Calculated properties

[LC-ωPBE-D3(BJ)/SMD//B3LYP-D4] Si-H bond breaking by aqueous OH⁻ etchant on silicon (Si(SiH₃)(OH)₂-H cluster model), microsolvated by 3 extra waters, 1 mol/L etchant, associative route (remark: this method missed its lab check): ΔGPC relative to isolated reactants (T = 25 °C) = -93.0 kJ/mol
[ωB97M-V/SMD//B3LYP-D4] cleavage of the Si–O bond by H₂O₂ (O–O bond retained) in water for the Si(OH)₂F-OSi(OH)₃ cluster model of SiO₂, microsolvated by 3 extra waters, 1 mol/L etchant, associative route (remark: this method missed its lab check): ΔGPC relative to isolated reactants (T = 25 °C) = 45.8 kJ/mol
[PBE0-D3(BJ)/SMD//B3LYP-D4] aqueous cleavage of the Si-O bond of Si(OH)2-O in the ring Si(OH)2O(SiH2O)3 (a cluster model of SiO2) by HF, microsolvated by 3 extra waters, 1 mol/L etchant, associative route (remark: this method missed its lab check): ΔGPC relative to isolated reactants (T = 25 °C) = 8.2 kJ/mol
[PBE0-D3(BJ)/SMD//B3LYP-D4] aqueous-phase ring-opening Si–O cleavage by H₃PO₄ at the Si(OH)₂-O linkage of Si(OH)₂O(SiH₂O)₂ (a cluster model of strained SiO₂), microsolvated by 3 extra waters, 1 mol/L etchant, associative route (remark: this method missed its lab check): ΔGPC relative to isolated reactants (T = 25 °C) = 1.8 kJ/mol
[LC-ωPBE-D3(BJ)/SMD//B3LYP-D4] ethylenediamine-assisted hydrolysis of the Si–N bond in the silicon nitride cluster model Si(NH₂)₃-N(SiH₃)₂ in aqueous solution, microsolvated by 3 extra waters, 1 mol/L etchant, associative route (remark: this method missed its lab check): ΔGPC relative to isolated reactants (T = 25 °C) = -5.6 kJ/mol
[LC-ωPBE-D3(BJ)/SMD//B3LYP-D4] wet-etch reaction in which aqueous OH⁻ breaks the Si-Si bond of silicon modeled as a SiH(OH)₂-SiH₃ cluster, microsolvated by 3 extra waters, 1 mol/L etchant, associative route (remark: this method missed its lab check): ΔGPC relative to isolated reactants (T = 25 °C) = -111.4 kJ/mol
[ωB97M-V/C-PCM//B3LYP-D4] cleavage of the Si–N bond of the silicon nitride cluster model Si(OH)₂F-NHSiH₃ by H₃PO₄ in aqueous solution, microsolvated by 3 extra waters, 1 mol/L etchant, associative route (remark: this method missed its lab check): ΔGPC relative to isolated reactants (T = 25 °C) = -30.8 kJ/mol
[LC-ωPBE-D3(BJ)/SMD//B3LYP-D4] acid hydrolysis of the Si–F bond in Si(OH)₂F-F by aqueous H₃O⁺, microsolvated by 3 extra waters, 1 mol/L etchant, associative route (remark: this method missed its lab check; probably too high, as the hydronium must stay beside the bond): ΔGPC relative to isolated reactants (T = 25 °C) = 60.5 kJ/mol
[ωB97M-V/C-PCM//B3LYP-D4] Ge(OH)₃-NHGe(OH)₃ + H2O reaction (aq, Ge–N cleavage, cluster model of oxidized Ge nitride surface), in neat water with 3 additional explicit waters, associative route (remark: this method missed its lab check): ΔGPC relative to isolated reactants (T = 25 °C) = -1.1 kJ/mol
[ωB97M-V/C-PCM//B3LYP-D4] aqueous cleavage of the Ti-N bond of Ti(OH)3-NHTi(OH)3 (a cluster model of the oxidised surface of a nitride of Ti) by HF2⁻ with NH4⁺, via initial addition of the incoming ligand to the metal, 1 M etchant as a preformed complex, 3 added explicit waters (remark: this method missed its lab check; includes the metal's uptake of water; the metal may hold too few waters; forms with a further bridge, which can be much lower, were left out): ΔGPC relative to isolated reactants (T = 25 °C) = -118.4 kJ/mol
[ωB97M-V/SMD//B3LYP-D4] the aqueous cleavage of the Sc-N bond of Sc(OH)2(H2O)-NHSc(OH)2(H2O) (a cluster model of ScN) by H2O2 (keeping its O-O bond), 3 further explicit waters, etchant at 1 mol/L, a path on which the metal first binds the new group (remark: this method missed its lab check; includes the metal's uptake of water; the metal may hold too few waters; forms with a further bridge, which can be much lower, were left out): ΔGPC relative to isolated reactants (T = 25 °C) = -104.1 kJ/mol
[DLPNO-CCSD(T)/CBS//B3LYP-D4 plus ωB97M-V/SMD solvation] the aqueous cleavage of the Si-C bond of SiF3-CH3 (a cluster model of a low-k organosilicate) by HF2⁻, 3 further explicit waters, etchant at 1 mol/L, associative path (remark: this method missed its lab check): ΔGPC relative to isolated reactants (T = 25 °C) = -97.5 kJ/mol
[ωB97M-V/SMD//B3LYP-D4] reaction in which HF₂⁻ cleaves the B–O bond of the borosilicate glass model fragment B(OH)₂-OSi(OH)₃ in an aqueous medium, microsolvated by 3 extra waters, 1 mol/L etchant, associative route (remark: this method missed its lab check): ΔGPC relative to isolated reactants (T = 25 °C) = 9.4 kJ/mol